Simulation summary

DFT (PBEsol) predicts that Ga<sub>2</sub>B<sub>3</sub>N<sub>3</sub>P<sub>2</sub> (space group I-4m2) (P = 3 GPa) has an atomic volume of 10 Å³/atom.
r2SCAN meta-GGA gives Ni<sub>3</sub>GeS<sub>4</sub> (space group Amm2) an atomic volume of 17 Å³/atom.
PET-OMat-S (machine-learned potential) gives Co<sub>3</sub>RuMo<sub>2</sub> (space group R-3m) an atomic volume of 13 Å³/atom.
MS0 predicts that ZrNbF6 (space group Fm-3m) has an atomic volume of 18 Å³/atom.
HSE06 hybrid DFT predicts that GaIn<sub>7</sub>P<sub>5</sub>Sb<sub>3</sub> (space group R3m) ((0001) in-plane biaxial strain of -0.75%) has an atomic volume of 28 Å³/atom.
SG4 gives GaTlCa<sub>2</sub>N<sub>2</sub> (space group P4mm) an atomic volume of 17 Å³/atom.
DFT (PBEsol) gives Cu<sub>2</sub>BaSiSe<sub>4</sub> (space group I222) an atomic volume of 24 Å³/atom.
TM gives MoV<sub>4</sub>Ta (space group Cmmm) an atomic volume of 15 Å³/atom.
HSE06 hybrid DFT predicts that BaPb2Te3 (space group P-3m1) (-1% biaxial strain in the (0001) plane) has an atomic volume of 37 Å³/atom.
r2SCAN meta-GGA gives Al<sub>4</sub>Pt<sub>3</sub>CoNb<sub>4</sub> (space group Pm) an atomic volume of 15 Å³/atom.
DFT (PBEsol) predicts that InAg<sub>2</sub>Ca<sub>3</sub> (space group P4/mmm) has an atomic volume of 25 Å³/atom.
r2SCAN meta-GGA gives MoV<sub>3</sub>Nb<sub>2</sub> (space group R-3m) an atomic volume of 16 Å³/atom.
DFT (PBEsol) predicts that Mo2GaC (space group C2/m) has an atomic volume of 13 Å³/atom.
r2SCAN meta-GGA predicts that AlAuS<sub>2</sub> (space group R3m) has an atomic volume of 18 Å³/atom.
PET-OMAD-S (machine-learned potential) gives AgTi7 (space group Fm-3m) an atomic volume of 17 Å³/atom.
HSE06 hybrid DFT predicts that TiGeO4 (space group I-4) (+0.75% biaxial strain in the (001) plane) has an atomic volume of 22 Å³/atom.